Computed values

DFT (r2SCAN) gives the (001) facet of Pd3S (space group No. 63) (slab: large) an OH adsorption energy (r2SCAN) of -0.02 eV.
DFT (r2SCAN) predicts that the (104) facet of HgCs4Br3 (space group No. 123) has an OH adsorption energy (r2SCAN) of -1.21 eV.
DFT (r2SCAN) gives the (10-10) surface of ZnTi3N2 (space group P63/mmc) an OH adsorption energy (r2SCAN) of -2.41 eV, a ΔE_Cl* (r2SCAN) of -2.83 eV and an E_ads(Cl) − E_ads(OH) (r²SCAN) of -0.42 eV.
DFT (r2SCAN) gives the (10-1) surface of Ti2S3 (space group C2/m) an OH adsorption energy (r2SCAN) of -0.64 eV, a ΔE_Cl* (r2SCAN) of -0.93 eV and an E_ads(Cl) − E_ads(OH) (r²SCAN) of -0.29 eV.
DFT (r2SCAN) predicts that the (100) facet of Ti7ZrN8 (space group No. 225) has an OH adsorption energy (r2SCAN) of -1.77 eV.
DFT (r2SCAN) predicts that the (100) facet of CoSeS (space group No. 198) (slab: large) has an OH adsorption energy (r2SCAN) of 0.50 eV, an OOH adsorption energy (r2SCAN) of 3.76 eV and an adsorption energy of OH relative to that of OOH at the r²SCAN level of -3.26 eV.